1. Sc-Ru-Pd compound Sc₂RuPd in P4/mmm: PBEsol+SOC density of states within about 0.2 eV of the Fermi energy 0.307 states/eV per atom
2. Ti₂WC₂Si in P6̄m2: MS-B86bl calculated band gap 0.00 eV